r2SCAN on HSE06 geometries run on anatase titanium dioxide, point defect Al_Ti, charge +1, spin 1, about Cs symmetry, nucleus: O with 3 Ti at 1.91 to 2.00 Å, 2.73 Å from the atom with the most spin, mean of 2 alike (remark: a lower, rearranged state exists) finished: atomic spin population (Voronoi partitioning) = 0.042 electrons